crystal; symmetry; system; functional; computed VBM–CBM gap [eV]
TiHfSi2; #26; +1% biaxial strain in the (001) plane; PBE; 0.00